Relaxed structures from a DFT study of the reaction SiH3N(CH3)2* → N(CH3)2* + SiH3* on Si-terminated NbSi2(10-12) precovered with 3.9 CH3O per nm²

They can include metastable forms and reference structures, such as a clean host or a free molecule. Learned potentials proposed many of the starting structures, and made any amorphous part.

A slab (C6H18Nb27O6Si60), relaxed in rev-vdW-DF2 with the first 45 atoms held:
117
Lattice="14.3393 0 0 -4.658 10.7008 0 0 0 25" pbc="T T F"
Si 10.837 1.617 6
Si 6.56 2.243 6.037
Si -0.275 5.184 6
Si 9.787 5.81 6.037
Si 2.952 8.751 6
Si -1.325 9.377 6.037
Si 13.782 0.504 6.487
Si 2.67 4.071 6.487
Si 5.897 7.638 6.487
Nb 8.364 0.541 6.881
Si 4.105 1.081 6.863
Nb 11.592 4.108 6.881
Si 7.332 4.648 6.863
Nb 0.479 7.674 6.881
Si 10.559 8.215 6.863
Nb 0.284 2.986 7.313
Nb 3.511 6.553 7.313
Nb 6.738 10.12 7.313
Nb 1.702 0.082 7.744
Nb 4.929 3.648 7.744
Nb 8.156 7.215 7.744
Si 9.119 3.031 7.763
Si -1.993 6.598 7.763
Si 1.234 10.165 7.763
Si 12.238 1.901 8.138
Si 1.126 5.468 8.138
Si 4.353 9.035 8.138
Si 6.803 2.023 8.588
Si 2.526 2.649 8.626
Si 10.03 5.59 8.588
Si 5.753 6.216 8.626
Si -1.082 9.157 8.588
Si 8.981 9.783 8.626
Si 9.748 0.911 9.076
Si -1.364 4.478 9.076
Si 1.863 8.045 9.076
Nb 4.331 0.947 9.47
Si 0.071 1.487 9.451
Nb 7.558 4.514 9.47
Si 3.298 5.054 9.451
Nb 10.785 8.081 9.47
Si 6.525 8.621 9.451
Nb 10.589 3.393 9.901
Nb -0.523 6.96 9.901
Nb 2.704 10.526 9.901
Nb 12.006 0.504 10.31
Si 5.096 3.441 10.305
Nb 0.894 4.063 10.3
Si 8.307 6.995 10.31
Nb 4.116 7.631 10.312
Si -2.791 10.572 10.326
Si 8.226 2.293 10.709
Si 11.441 5.87 10.69
Si 0.335 9.422 10.709
Si 12.835 3.063 11.149
Si 2.703 2.429 11.245
Si 5.971 6.022 11.226
Si 1.721 6.632 11.163
Si 9.166 9.567 11.241
Si 4.952 10.205 11.166
Si 5.714 1.326 11.727
Si 8.941 4.928 11.712
Si -2.185 8.47 11.741
Nb 0.275 1.395 12.021
Nb 3.531 4.96 12.025
Nb 6.763 8.516 12.024
Si -0.67 5.421 12.146
Si 10.424 1.866 12.195
Si 2.586 8.995 12.153
Nb 3.352 0.223 12.432
Nb 6.58 3.808 12.385
Nb 9.788 7.359 12.408
Nb 11.196 4.384 12.819
Si 12.249 0.281 12.922
Nb 7.963 0.845 12.881
Si 1.108 3.783 12.932
Nb 0.072 7.958 12.881
Si 4.422 7.337 12.957
Si 4.25 2.767 13.13
Si 7.353 6.225 13.236
Si -3.674 9.913 13.173
Si 8.831 3.216 13.536
Si -2.242 6.669 13.487
Si 1.003 10.256 13.493
Si 1.726 6.123 13.555
Si 4.969 9.704 13.554
Si 12.96 2.685 13.745
O 3.677 1.631 14.303
O 10.07 8.691 14.267
O 6.572 0.45 14.665
O 9.857 4.02 14.671
O -1.326 7.543 14.673
H 2.007 2.375 15.314
H 8.349 9.198 15.334
O 13.149 2.557 15.415
H 0.103 0.918 15.54
C 2.983 1.909 15.524
C 9.34 8.745 15.497
H -0.558 6.01 15.884
H 9.214 7.712 15.851
C 6.884 0.021 15.997
H 2.83 0.954 16.048
H 10.478 2.533 16.011
C 10.134 3.579 16.008
C -0.989 7.021 15.969
H 2.757 9.757 15.981
C 13.692 1.466 16.138
H 3.592 2.586 16.144
H 9.911 9.328 16.237
H 7.531 0.786 16.45
H 12.892 0.76 16.423
H 10.934 4.215 16.41
H -0.248 7.698 16.418
H 9.22 3.682 16.614
H -1.898 6.988 16.591
H 1.293 10.629 16.576
H -0.168 1.85 17.053
